Computed values

r2SCAN+rVV10 gives a 3-atom Ti nanocluster on the (0001) face of 4H-SiC, with one hydrogen atom bound to each outermost silicon atom (most stable structure found, including reactions with the surface) (remark: it reacts with the surface, and a lower structure may well be missing) a shortest Ti-Ti distance within the cluster of 2.58 Å, a shortest distance to a surface H atom of 1.85 Å, a net Bader charge on the cluster of 3.71 e, a net Hirshfeld spin moment on the cluster of 0.0 μB and an adhesion energy against the free cluster frozen in this shape (positive if bound) of 7.59 eV. LAK on r2SCAN geometries predicts that an In atom (bonded to 5 O; 3.30 Å from the defect) at interstitial H (charge -1; as a hydroxyl; nearest metals Zn at 2.5 Å, In at 2.7 Å, In at 2.7 Å, Zn at 3.1 Å and In at 3.3 Å) in low-density non-crystalline InGaZnO4 (mass density 5.24 g/cm³) (remark: such values missed their lab check, which had only other elements; a learned potential made the glass; it may ionize in a larger cell; metals trap two of the electrons, and in HSE06 such forms are almost never as stable as charge +1; includes a lasting rearrangement of the glass) has a quadrupole coupling C_Q of ¹¹⁵In of 281 MHz. HSE06 (partly with r2SCAN force constants) + T-matrix and Boltzmann transport predicts that H on As's site in zinc-blende InAs in F-43m (charge +2, H relaxed off the site, like an interstitial beside a vacancy, no free-carrier scattering, 1e20 defects/cm³) (remark: the same calculation in r2SCAN missed its lab check on dopants that give free carriers; the defect's scattering is probably a little low) has a mean phonon-defect scattering rate from the force-constant change alone (0.5 THz) of 0.65 ns⁻¹, a mean phonon-defect scattering rate from the force-constant change alone (1 THz) of 36 ns⁻¹, a mean phonon-defect scattering rate from the force-constant change alone (1.5 THz) of 86 ns⁻¹ and a mean phonon-defect scattering rate from the force-constant change alone (2 THz) of 89 ns⁻¹. HSE06 on r2SCAN geometries gives an In atom (bonded to 6 O at 2.12 to 2.36 Å) in amorphous InGaZnO_x (In/Ga/Zn molar ratio 1/3/2) (pristine, quenched model 2) (remark: such values missed their lab check, which had only other elements; a learned potential made the glass) a quadrupole coupling C_Q of ¹¹⁵In of 171 MHz. r2SCAN+rVV10 predicts that a gain peak (mostly the symmetric C-H stretch of CH3 bonded to O) in the infrared difference spectrum (after less before, reacting groups only, field normal to the surface, 20 cm-1 line width) of the step Si-H* + Si(nPr)(OMe)3 → Si-Si(nPr)(OMe)2* + MeOH on (2×1)-reconstructed Si(100) surface with each dimer atom capped by a single H (cell area 1.2 nm²) (remark: the product may have lower forms) has a harmonic wavenumber of 2986 cm-1. transition-state theory on PBE0-D3(BJ) predicts that the gas-phase reaction Pt(MeCp)Me3 + H2O → Pt(MeCp)Me2(OH) + CH4 (remark: not checked against measurements; the barrier from the reactants' complex may be much higher) has a log10 of the rate per molecule in s⁻¹ under 100 Pa of the co-reactant (200 °C) of -16.4, a log10 of the rate per molecule in s⁻¹ under 100 Pa of the co-reactant (300 °C) of -13.1 and a log10 of the rate per molecule in s⁻¹ under 100 Pa of the co-reactant (400 °C) of -10.8. transition-state theory on r2SCAN+rVV10 predicts that the reaction NH3(g) + CH3* → NH2* + CH4(g) (exchange with a surface group; the molecule's H atom bonds to the surface group's C atom, and the rest of the molecule stays on the surface) at a surface Ga atom on (0001)-oriented GaN with an otherwise H-terminated surface and one Sc in place of the nearest top atom of the same kind that is not bound to the reacting site (75% H coverage of the top-layer atoms, H bonded to a neighbouring Ga, lateral cell area 1.05 nm²) (remark: not checked against measurements; the barrier may be largely the molecule's release from another site; the surface rearranged as it relaxed) has a log10 of the rate of crossing the barrier in s⁻¹ (from the gas at 1 Torr, per free site, 700 °C) of -1.1, a log10 of the rate of crossing the barrier in s⁻¹ (from the gas at 1 Torr, per free site, 900 °C) of -0.5, a log10 of the rate of crossing the barrier in s⁻¹ (from the gas at 1 Torr, per free site, 1100 °C) of -0.1, a log10 of the rate constant of crossing the barrier in s⁻¹ (from the adsorbed state, 700 °C) of 5.4, a log10 of the rate constant of crossing the barrier in s⁻¹ (from the adsorbed state, 900 °C) of 6.7 and a log10 of the rate constant of crossing the barrier in s⁻¹ (from the adsorbed state, 1100 °C) of 7.7. RPBE//rev-vdW-DF2 predicts that CHOH* on Si/Ti-terminated Ti5Si3(0001) (remark: the same calculation in rev-vdW-DF2 missed its lab check; its magnetic state may differ from rev-vdW-DF2's; the program warned about an electronic state) has a formation energy (against CH4(g), H2O(g) and H2(g)) of 1.19 eV.